Simulation summary

r²SCAN predicts that U4As3N4 (Amm2, No. 38) has an avg. Bader charge (U) of 2.16 e, an avg. Bader charge (As) of -0.89 e and an avg. Bader charge (N) of -1.50 e.
r²SCAN gives La2PtGa3 (Pmm2, No. 25) a g(E_F) of 0.81 per eV per atom.
r²SCAN gives Hf2Pd2InSb (I-42d) a rigidity modulus of 60.1 GPa, an elastic modulus of 157 GPa, a Poisson's ratio ν of 0.30, a ρ of 10.6 g/cm^3, a B of 131 GPa and a Ranganathan–Ostoja-Starzewski anisotropy index of 0.16.
r²SCAN gives Li4RuH6 (R-3c, No. 167) a slope of E_g versus pressure of 24.6 meV/GPa, a calculated ∂E_g/∂(ln V) of -0.69 eV, a calculated volume deformation potential of the minimum direct band gap of -0.69 eV and a B of 27.9 GPa.
r²SCAN gives LaMg4Pd (Pmma) a La 5d PDOS at E_F (states/eV/La atom) of 1.89, a La 4f PDOS at E_F (states/eV/La atom) of 0.14 and a Pd 4d PDOS at E_F (states/eV/Pd atom) of 0.13.
r²SCAN+SOC gives Mg5MnSb4 (P3m1) a magnetic anisotropy energy density of 0.053 MJ/m³ and an anisotropy energy E_ani of 0.085 meV per magnetic atom.
r²SCAN+SOC gives Cs4CaCd3Br12 (Im-3m, No. 229) a spin splitting of the valence band of 0.00 meV, a valence-band spin-splitting strength α_v of 0.00 eV Å, a spin splitting of the conduction band of 0.00 meV and a spin-splitting strength α in the conduction band of 0.00 eV Å.
r²SCAN predicts that BaHf(PO4)2 (P-3, No. 147) has an atomic volume of 14.5 Å³/atom.
r²SCAN predicts that CaGdGa3O7 (Cmm2) has a V_zz at the Ca nucleus of -4.03 ×10²¹ V/m², a calcium electric field gradient (EFG) asymmetry parameter of 0.43, a magnitude of e²qQ/h at the Ca site of 3.97 MHz, a highest pure quadrupole resonance frequency of calcium of 0.835 MHz, a V_zz at the Gd nucleus of -24.4 ×10²¹ V/m² and a gadolinium electric field gradient (EFG) asymmetry parameter of 0.02.
r²SCAN predicts that Sc4RuPd2In (R-3m, No. 166) has a CIELAB lightness of 70, a CIELAB a* (+ red, − green) of -1, a CIE b* of -3 and a chroma C* of 3.
r²SCAN predicts that Ni2RhCu5 (Pbam) has a 3d orbital population per Ni atom (occupied states) of 8.9, a barycentre of the filled part of the Ni 3d band referenced to the Fermi energy of -1.39 eV, a 4d orbital population per Rh atom (occupied states) of 8.5, a barycentre of the filled part of the Rh 4d band referenced to the Fermi energy of -2.63 eV, a 3d orbital population per Cu atom (occupied states) of 9.8 and a barycentre of the filled part of the Cu 3d band referenced to the Fermi energy of -2.88 eV.
r²SCAN+U gives Mn3O4F2 (P2_1/c, No. 14) a m_e* (DOS) of 2.1 mₑ, an effective DOS N_c (T = 300 K) of 7.8e+19 cm⁻³, an energy separation to the next conduction band of the same spin of 0.00 eV, a separation between the spin-up and spin-down conduction band minima of 1.76 eV, a hole mass of 3.8 mₑ and an effective hole mass for density of states calculations of 3.3 mₑ.
r²SCAN gives Y2AlS (Cmcm, No. 63) an absorptive part of the interband relative permittivity at 0.5 eV of 40, an absorptive part of the interband relative permittivity at 0.75 eV of 39, an absorptive part of the interband relative permittivity at 1 eV of 30, an absorptive part of the interband relative permittivity at 1.25 eV of 21, an absorptive part of the interband relative permittivity at 1.5 eV of 16 and an absorptive part of the interband relative permittivity at 2 eV of 10.
r²SCAN predicts that AgPtRhO4 (Imma, No. 74) has a 2p orbital population per O atom (occupied states) of 4.9 and a VBM-referenced center of mass of the occupied O 2p partial DOS of -4.93 eV.
r²SCAN predicts that SrLa2SnN4 (Cmcm, No. 63) has a rigidity modulus of 42.9 GPa, an elastic modulus of 113 GPa, a Poisson's ratio ν of 0.32, a ρ of 6.15 g/cm^3, a B of 102 GPa and a Ranganathan–Ostoja-Starzewski anisotropy index of 1.4.
r²SCAN predicts that SrCr6Ge6 (Amm2, No. 38) has an elastic constant C44 of 62.9 GPa, an elastic constant C55 of 79.8 GPa and an elastic constant C66 of 71.8 GPa.